Computed values

GAM run on TaW5Mo [Fmm2] finished: DOS near E_F (about ±0.2 eV) = 0.393 states/eV per atom
DFT (PBEsol) run on Y3Se2 [R-3m] finished: DOS near E_F (about ±0.2 eV) = 0.931 states/eV per atom
DFT (PBEsol) run on Pd2MnGa [Fm-3m], at 10 gigapascals finished: DOS near E_F (about ±0.2 eV) = 0.470 states/eV per atom, avg. Fermi velocity v_F = 6.428 10⁵ m/s, spin polarisation in the vicinity of the Fermi level = -21.14 %, highest spin magnetic moment among all atomic sites = 3.651 μB
HSE06 hybrid DFT run on CoPt7 [Fm-3m], -1% biaxial strain in the (001) plane (remark: doubtful) finished: DOS near E_F (about ±0.2 eV) = 0.507 states/eV per atom, total energy per atom referenced to zero strain = 2.495 meV/atom, mean in-plane stress (negative in compression) = -2.984 GPa